First-principles data

Within ωB97M-V//ωB97X-D3(BJ), the protonolysis reaction NbBr₅(g) + HCOOH(g) → Nb(HCOO)Br₄(g) + HBr(g) (remark: this method missed its lab check on activation energies) is found to have an enthalpic barrier at 298 K from infinitely separated reactants along the singlet reaction path of -2.9 kJ mol⁻¹.

Within r2SCAN-D4//PBE0-D3(BJ), the gas-phase reaction SiHMe(OEt)2 → SiMe(OEt) + EtOH (remark: not checked against measurements) is found to have a Δ‡H at 298 K (one step) of 308.6 kJ mol⁻¹.

the gas-phase reaction Al(CH2CHCH2)I2 → AlHI2 + CH2CCH2 was studied in ωB97M(2)//PBE0-D3(BJ) (remark: the same calculation in ωB97M-V missed its lab check on main-group barriers), where its one-step enthalpy of activation, 298 K equals 189.2 kJ mol⁻¹.

the gas-phase reaction ZnBr2 + H2S → ZnBr(SH) + HBr was studied in PBE0-D3(BJ) (remark: not checked against measurements; the saddle lies below the separated products; the barrier from the reactants' complex may be much higher), where its one-step barrier height in enthalpy at 298 K with respect to the free reactants equals 26.2 kJ mol⁻¹ and its ΔS_act at 298 K, 1 bar (one step, reactants at infinite separation) equals -125 J/(mol K).

the gas-phase reaction AlMe2(OEt) → AlMe2(OH) + C2H4 was studied in PBE0-D3(BJ) (remark: not checked against measurements), where its Δ‡H at 298 K (one step) equals 264.3 kJ mol⁻¹ and its molar entropy of activation for one step at 298 K and 1 bar equals 3 J/(mol K).

the gas-phase reaction Al(N(CH3)2)2(CH3O) → AlH(N(CH3)2)(CH3O) + CH3NCH2 was studied in PBE0-D3(BJ) (remark: the same calculation in ωB97M-V missed its lab check on main-group barriers; the saddle lies below the separated products), where its one-step enthalpy of activation, 298 K equals 170.7 kJ mol⁻¹ and its S(TS) − S(reactants) at 298 K and 1 bar, single step equals -1 J/(mol K).

Within ωB97M-V//PBE0-D3(BJ), the gas-phase reaction GeH3(tBu) → GeH2 + isobutane (remark: this method missed its lab check) is found to have a Δ‡H at 298 K (one step) of 249.3 kJ mol⁻¹, a Gibbs free energy of activation at 298 K and 1 bar (one step) of 245 kJ mol⁻¹, a Gibbs free energy of activation at 500 K and 1 bar (one step) of 243 kJ mol⁻¹ and a Gibbs free energy of activation at 700 K and 1 bar (one step) of 241 kJ mol⁻¹.

Within ωB97M(2)//PBE0-D3(BJ), the gas-phase reaction TiCp(NMe2)3 + HF → TiCpF(NMe2)2 + HNMe2 (remark: not checked against measurements; the reactants first form a complex; the barrier from the reactants' complex may be much higher) is found to have a one-step barrier height in enthalpy at 298 K with respect to the free reactants of -33.9 kJ mol⁻¹.

Within ωB97M(2)//PBE0-D3(BJ), the gas-phase reaction SiMe3Et → SiHMe3 + C2H4 (remark: not checked against measurements) is found to have a Δ‡H at 298 K (one step) of 384.2 kJ mol⁻¹.

MoO₂F₂ + SiH₄ → MoH(O)(SiH₃O)F₂ (addition, gas phase) was studied in r2SCAN-D4//ωB97X-D3(BJ) (remark: not checked against measurements), where its enthalpic barrier at 298 K from infinitely separated reactants along the singlet reaction path equals 63.8 kJ mol⁻¹.

the gas-phase reaction Ir(MeCp)(cod) + NH3 → Ir(NH2)(cod) + MeCpH (cod: 1,5-cyclooctadiene) was studied in ωB97M(2)//ωB97M-V (remark: not checked against measurements; the saddle lies below the separated products; the barrier from the reactants' complex may be much higher), where its one-step barrier height in enthalpy at 298 K with respect to the free reactants equals 148.5 kJ mol⁻¹.

Within PW6B95-D3(BJ)//ωB97X-D3(BJ), the gas-phase abstraction Ru(C6H6)(chd) + Cl → Ru(cyclo[CH2CHCHCHCHCH])(C6H6) + HCl (chd: 1,3-cyclohexadiene) (remark: the same calculation in ωB97M-V missed its lab check on activation energies; the saddle lies below the separated products) is found to have a doublet TS enthalpy relative to isolated reactants (T = 298 K) of -95.5 kJ mol⁻¹.

Within CCSD(T)//PBE0-D3(BJ), the gas-phase reaction SiH2(NEt2)2 → SiH(NEt2) + HNEt2 (remark: not checked against measurements) is found to have a Δ‡H at 298 K (one step) of 279.6 kJ mol⁻¹.

Within PBE0-D3(BJ)//ωB97X-D3(BJ), the gas-phase reaction HfI4 + Si(OH)(OSiH3)3 → Hf(OH)I3 + SiI(OSiH3)3 (second reactant: a molecular model of a lone silanol; surface modeled: silica) (remark: not checked against measurements; the saddle lies below the separated products; another of the model's groups binds in the highest saddle, which may lie too low) is found to have an enthalpic barrier at 298 K from infinitely separated reactants along the singlet reaction path of 17.2 kJ mol⁻¹.

the gas-phase reaction WCl5 + HF → WFCl4 + HCl was studied in ωB97M(2)//PBE0-D3(BJ) (remark: not checked against measurements; spin-orbit coupling is treated only roughly; the barrier from the reactants' complex may be much higher), where its one-step barrier height in enthalpy at 298 K with respect to the free reactants equals 12.3 kJ mol⁻¹.

Within ωB97M(2)//PBE0-D3(BJ), the gas-phase reaction TiCl3(OiPr) → TiCl3(OH) + propene (remark: not checked against measurements) is found to have a Δ‡H at 298 K (one step) of 186.4 kJ mol⁻¹.

Within r2SCAN-D4//ωB97X-D3(BJ), the gas-phase reaction HF + cyclo[CH2SiH2CH2SiH2] → CH3SiH2CH2SiH2F (second reactant: a molecular model of a carbosilane ring of two Si; surface modeled: a low-k organosilicate) (remark: not checked against measurements) is found to have an enthalpic barrier at 298 K from infinitely separated reactants along the singlet reaction path of 79.4 kJ mol⁻¹.

the MoO₂Br + HBr abstraction channel of the gas-phase H + MoO₂Br₂ reaction was studied in CCSD(T)//ωB97X-D3(BJ) (remark: the same calculation in ωB97M-V missed its lab check on activation energies; a far lower saddle may exist; its basis overbinds saddles with such heavy atoms, so the barrier is probably too low), where its doublet TS enthalpy relative to isolated reactants (T = 298 K) equals 25.0 kJ mol⁻¹.

the gas-phase reaction InF3 + H2S → InF2(SH) + HF was studied in PBE0-D3(BJ) (remark: not checked against measurements; the saddle lies below the separated products; the reactants first form a complex; the barrier from the reactants' complex may be much higher), where its one-step barrier height in enthalpy at 298 K with respect to the free reactants equals -65.6 kJ mol⁻¹ and its ΔS_act at 298 K, 1 bar (one step, reactants at infinite separation) equals -142 J/(mol K).

Within r2SCAN-D4//ωB97M-V, the gas-phase reaction CH3F → CHF + H2 (remark: the same calculation in ωB97M-V missed its lab check on main-group barriers) is found to have a one-step enthalpy of activation, 298 K of 395.8 kJ mol⁻¹.

the gas-phase reaction NiF2 + H2 → NiHF + HF was studied in ωB97M(2)//PBE0-D3(BJ) (remark: not checked against measurements; the saddle lies below the separated products; oxidative addition wasn't searched), where its one-step barrier height in enthalpy at 298 K with respect to the free reactants equals 81.1 kJ mol⁻¹.

Within r2SCAN-D4//PBE0-D3(BJ), the gas-phase reaction Bi(vinyl)3 → BiH(vinyl)2 + C2H2 (remark: not checked against measurements; the program warned about an electronic state; a lower saddle may have been missed) is found to have a Δ‡H at 298 K (one step) of 246.1 kJ mol⁻¹.

the gas-phase reaction Ta(iPr)F4 → TaHF4 + propene was studied in PBE0-D3(BJ) (remark: not checked against measurements), where its Δ‡H at 298 K (one step) equals 138.8 kJ mol⁻¹ and its molar entropy of activation for one step at 298 K and 1 bar equals -19 J/(mol K).

the gas-phase reaction Rh(acac)3 + H2O → Rh(OH)(acac)2 + Hacac (acac: acetylacetonato) was studied in r2SCAN-D4//PBE0-D3(BJ) (remark: not checked against measurements; the saddle lies below the separated products; a lower saddle may have been missed; the barrier from the reactants' complex may be much higher), where its one-step barrier height in enthalpy at 298 K with respect to the free reactants equals 103.9 kJ mol⁻¹.

the gas-phase reaction Ni(EtCp)2 + H2 → Ni(EtCp)H + EtCpH was studied in ωB97M-V//PBE0-D3(BJ) (remark: not checked against measurements; oxidative addition wasn't searched), where its one-step barrier height in enthalpy at 298 K with respect to the free reactants equals 155.0 kJ mol⁻¹, its one-step free-energy barrier at T = 298 K and p = 1 bar, measured from the isolated reactants equals 189 kJ mol⁻¹, its one-step free-energy barrier at T = 500 K and p = 1 bar, measured from the isolated reactants equals 214 kJ mol⁻¹ and its one-step free-energy barrier at T = 700 K and p = 1 bar, measured from the isolated reactants equals 239 kJ mol⁻¹.

Within ωB97M-V//ωB97X-D3(BJ), the gas-phase reaction HfCpCl3 + SiH3NHSiH3 → Hf(N(SiH3)2)CpCl2 + HCl (second reactant: a molecular model of an imide bridge; surface modeled: silicon nitride) (remark: not checked against measurements) is found to have an enthalpic barrier at 298 K from infinitely separated reactants along the singlet reaction path of 67.8 kJ mol⁻¹.

Within PW6B95-D3(BJ)//ωB97X-D3(BJ), gas-phase silyl group transfer between SnCl₄ and SiH₄ producing Sn(SiH₃)Cl₃ and HCl (remark: not checked against measurements) is found to have an enthalpic barrier at 298 K from infinitely separated reactants along the singlet reaction path of 188.9 kJ mol⁻¹.

Within r2SCAN-D4//PBE0-D3(BJ), the gas-phase reaction Nb(NtBu)(OiPr)3 → Nb(NtBu)H(OiPr)2 + Me2CO (remark: not checked against measurements; the saddle lies below the separated products) is found to have a Δ‡H at 298 K (one step) of 185.2 kJ mol⁻¹.

Within r2SCAN-D4//PBE0-D3(BJ), the gas-phase reaction Rh(Me-amd)(C2H4)2 + H2 → RhH(C2H4)2 + HMe-amd (Me-amd: N,N'-dimethylacetamidinato) (remark: not checked against measurements; the saddle lies below the separated products; oxidative addition wasn't searched) is found to have a one-step barrier height in enthalpy at 298 K with respect to the free reactants of 59.2 kJ mol⁻¹.

Within PBE0-D3(BJ)//ωB97X-D3(BJ), the ligand redistribution Nb(CH₃)₃Cl₂(g) + Si₂H₆(g) → NbH(CH₃)₃Cl(g) + SiH₃SiH₂Cl(g) (remark: not checked against measurements) is found to have an enthalpic barrier at 298 K from infinitely separated reactants along the singlet reaction path of 86.6 kJ mol⁻¹.

the gas-phase reaction SiH3CH3 → SiHCH3 + H2 was studied in RPBE//PBE0-D3(BJ) (remark: the same calculation in ωB97M-V missed its lab check on main-group barriers), where its one-step enthalpy of activation, 298 K equals 226.0 kJ mol⁻¹.

Within r2SCAN-D4//ωB97X-D3(BJ), the gas-phase protolysis Ir(C2H4)2Cp + HI → Ir(C2H4)2I + CpH (remark: the same calculation in ωB97M-V missed its lab check on activation energies) is found to have an enthalpic barrier at 298 K from infinitely separated reactants along the singlet reaction path of 84.7 kJ mol⁻¹.